V4O9 (Pnma, no. 62) / r2SCAN+U / logarithmic derivative of the magnetic moment with respect to volume: 0.18 / incompressibility K: 110 GPa